First-principles data

Calculations on GeTaTi (space group P-62m) with MACE-MPA-0 (machine-learned potential) yield a mean atomic volume of 16.1 Å³ per atom.

With r²SCAN+D3(BJ)-ATM, we obtain for boron on the silicon site in tribarium silicate (space group I4/mcm) (on 1 of 8 sublattice sites) a total magnetization of the cell of 1 μ_B and a largest atomic spin magnetic moment of 0.078 μ_B.

With r²SCAN+D3(BJ), we obtain for a neutral Zr vacancy (next to 2 O) in Zr6CO (space group R32) (32-atom cell, from the pure elements) an E_form of 3.11 eV.

With DFT (PBEsol), we obtain for Sb substituting for Hg in CdHgZn2Te4 (space group P-4m2) (1 in 4) a theoretical width of the largest electronic gap close to E_F of 0.404 eV and a theoretical E_LUMO − E_HOMO of 0.000 eV.

Calculations on the (110) CdGaNO surface (space group Pca21) (8.9 Å thick) with optB86b-vdW (remark: doubtful: it includes the strain energy of another functional's geometry) yield a surface energy γ of 1.64 J m-2.

With HSE06 hybrid DFT, we obtain for tungsten on the vanadium site (site 1 of 3) in C3Ta2TiV3 (space group P3m1) (on 1 of 12 sublattice sites) an electronic density of states near the Fermi level (within about 0.4 eV) of 0.328 states/eV per atom.

Calculations on the (100) Cl5Fr2OTa surface (space group I4mm) (14.2 Å thick) with r²SCAN+D3(BJ)-ATM yield an E_vac − E_VBM of 6.97 eV.

Calculations on CoAl2TeO8 (space group Cmmm) with r2SCAN meta-GGA yield a largest atomic spin magnetic moment of 0.655 μ_B.